{"compound": "Ni₂CuAl₄", "space_group": "No. 12", "system": "Fe_Ni (site 2 of 2), x_Fe = 12.5%", "method": "r²SCAN", "remark": "doubtful", "density of states within about 0.4 eV of the Fermi energy [states/eV per atom]": 0.303, "spin polarization near the Fermi level [%]": -1.01, "net magnetic moment of the simulation cell (spin only) [μB]": 1.573, "maximum site-projected spin moment [μB]": 1.448}
{"compound": "CoNiCu2", "space_group": "P-6m2", "system": "Fe substituting for Ni, 1 in 9", "method": "SOGGA", "density of states within about 0.4 eV of the Fermi energy [states/eV per atom]": 0.983, "spin polarization near the Fermi level [%]": -50.48, "maximum site-projected spin moment [μB]": 2.725}
{"compound": "Zr₄PtGa", "space_group": "No. 97", "system": "Ta_Zr, 1 out of 16", "method": "rev-vdW-DF2", "density of states within about 0.4 eV of the Fermi energy [states/eV per atom]": 1.066}
{"compound": "CoNi₃Cu₂Al₆", "space_group": "No. 38", "system": "neutral Cu_Ni (site 1 of 3), cell size N_atoms = 24", "method": "PBEsol", "density of states within about 0.4 eV of the Fermi energy [states/eV per atom]": 0.367, "spin polarization near the Fermi level [%]": -0.88}
{"compound": "Ni₈AgCu₄Sn₃", "space_group": "No. 47", "system": "Ga_Ni (next to 2 Ag, 4 Cu, 4 Ni and 2 Sn), 1 out of 16", "method": "HSE06", "density of states within about 0.4 eV of the Fermi energy [states/eV per atom]": 0.317}
{"compound": "MgLaSn", "space_group": "P63/mmc", "method": "HISS", "density of states within about 0.4 eV of the Fermi energy [states/eV per atom]": 0.413}
{"compound": "ZrTi4Fe5", "space_group": "P4/mmm", "system": "neutral Ti vacancy (site 1 of 2), 40-atom cell", "method": "BEEF-vdW", "density of states within about 0.4 eV of the Fermi energy [states/eV per atom]": 0.572}
{"compound": "Sc₂GeTe", "space_group": "No. 166", "method": "r²SCAN", "density of states within about 0.4 eV of the Fermi energy [states/eV per atom]": 0.167}
{"compound": "La₉ScSn₂", "space_group": "No. 123", "system": "neutral V_La (site 3 of 4), cell size N_atoms = 24", "method": "HSE06", "density of states within about 0.4 eV of the Fermi energy [states/eV per atom]": 1.041}
{"compound": "Ca₃PdAg₂", "space_group": "No. 123", "system": "Pt_Pd, 1 out of 4", "method": "HSE06", "density of states within about 0.4 eV of the Fermi energy [states/eV per atom]": 0.467}
{"compound": "K₂TiSnO₆", "space_group": "No. 99", "system": "Pb_Sn, 1 out of 4", "method": "HSE06", "density of states within about 0.4 eV of the Fermi energy [states/eV per atom]": 0.089, "spin polarization near the Fermi level [%]": -90.42, "net magnetic moment of the simulation cell (spin only) [μB]": 8, "maximum site-projected spin moment [μB]": 0.549}
{"compound": "Y₈CSe₃S₄", "space_group": "No. 166", "method": "LDA", "density of states within about 0.4 eV of the Fermi energy [states/eV per atom]": 0.360}